Calculated properties

According to DFT-PBEsol, L12 NbZn3 (Pm-3m) has a cell length a of 3.878 Å. As measured, it has a = 3.932 Å (Cu3Au type). At the r2SCAN+rVV10 level, wurtzite Zn0.67Mg0.33O with Sn on 2.08% of the cation sites and compensating vacancies on 2.08% of the cation sites (stress-free, one quasi-random Zn30Mg16SnO48 cell, single domain) (remark: linear only in small strains) shows a clamped-ion C33 of 282 GPa. At the ωB97M-V without VV10//ωB97X-D3(BJ) level, gaseous MoPhF5 (name: pentafluoro(phenyl)molybdenum) (remark: not checked against measurements) shows a mean static electronic polarizability volume α′ of 18.3 Å³. At the LAK ΔSCF on r2SCAN geometries level, an O atom (neighbours Ga at 1.92 Å (which has 5 O), In at 2.05 Å (5 O), In at 2.16 Å (6 O); 2.69 Å from the defect) at interstitial H (charge -1; as H on metal; nearest metals Zn at 1.5 Å, Ga at 2.1 Å, In at 2.6 Å, In at 3.2 Å and Ga at 3.5 Å) in amorphous multicomponent oxide with In, Ga and Zn cations in a mole ratio of 2:1:1 (remark: not checked against measurements; a learned potential made the glass; usually not the lowest form at this charge; without the cell's charged background, about 0.2 eV higher per unit of positive charge) shows a ΔBE(O 1s) relative to the O mean in the defect-free film of -0.37 eV. According to DFT-HSE06, a Ga substitutional (Ga$_\text{C}$) in C (carbon) (Fd$\bar{3}$m, No. 227) (M$_{tot}$ = 2 μ_B at q = +1, M$_{tot}$ = 1 μ_B at q = 0) has a total mass-weighted distortion ΔQ (+1/0) of 0.57 amu^½ Å and a peak atomic displacement for the +1/0 charge-state pair of 0.05 Å. At the optB88-vdW//rev-vdW-DF2 level, CCHC(C)CHCCHC* → CHCCHC(C)CHC* + C* on Ru(10$\bar{1}$1) (remark: not checked against measurements) shows a Δ$_r$E for separately adsorbed species of -0.06 eV. According to RPBE ΔSCF on r2SCAN+rVV10 geometries, a Cl atom (in Cl3Si; bonded to Si, and to Ir of the surface) of reacted Si2Cl6 (split into Cl2Si (on Ir and O), Cl3OSi (with O from the slab, on Ir) and Cl (on Ir)) on Ir(111) surface with a 1/4 ML (2×2) oxygen overlayer in fcc hollow sites (surface concentration Γ = 0.98 nm⁻²) (remark: its lab check passed, but had no case like this; other products may be lower) has a Cl 2p3/2 core-electron binding energy (CEBE) from E$_F$ on a scale anchored to one measured line of 199.60 eV. At the optB88-vdW//rev-vdW-DF2 level, HCl* dissociation to Cl* and H* on the Si-terminated (112) surface of tetragonal MoSi$_2$ (remark: not checked against measurements) shows a Δ$_r$E for separately adsorbed species of -1.80 eV. According to RPBE//rev-vdW-DF2, the reaction SiClOC(CH3)(CHC(CH3)(O))* → acac* + SiCl* on Ni/Si-terminated NiSi(010) (axes b < a < c) (acac: acetylacetonate) has an activation energy (E$_a$) relative to the adsorbed reactant state of 0.23 eV. At the PBE0-D3(BJ) level, the gas-phase reaction Ca(acnac)2 → Ca(acnac) + acnac (acnac: 4-methylamino-3-penten-2-onato) shows a Ca-N internuclear distance to the outgoing ligand in the undissociated reactant of 2.346 Å, a Ca-O internuclear distance to the outgoing ligand in the undissociated reactant of 2.192 Å, a total Wiberg-Mayer bond order to the leaving ligand of 0.35, a q$_{Bader}$(leaving ligand) in the reactant of -0.81 e and a D$_e$ (frozen fragment geometries) of 515 kJ mol⁻¹. According to r2SCAN-D4//PBE0-D3(BJ), the gas-phase reaction HfCl3(OtBu) → HfCl2(OtBu) + Cl (remark: not checked against measurements) has a ΔH$_{diss}$(298 K) of the bond of 511.6 kJ mol⁻¹. According to DFT-HSE06, a Hg dopant on a Si site (Hg$_\text{Si}$) in zinc-blende Si$_{0.5}$Ge$_{0.5}$ (F$\bar{4}$3m, No. 216) (atomically ordered alloy, global-minimum geometry for each charge state q) (remark: the spin is unsure; not checked against measurements) has an acceptor ionization energy (0/-) of 0.35 eV, a pressure coefficient of the (0/-1) charge transition level with respect to the valence band edge of -1 meV/GPa and a linear pressure coefficient of E$_{CBM}$ − ε(0/-1) of -16 meV/GPa.